Simulation summary

diamond cubic Si in Fd-3m, S on Si's site next to interstitial O, charge +1, spin 1/2, about C1 symmetry, nucleus: Si with 3 Si at 2.31 to 2.32 Å, with the most spin by DFT-HSE06 (remark: the isotropic part lacks core polarization) => ²⁹Si isotropic hyperfine coupling constant -185 MHz, anisotropic ²⁹Si hyperfine constant b (A∥ = a + 2b) -53.1 MHz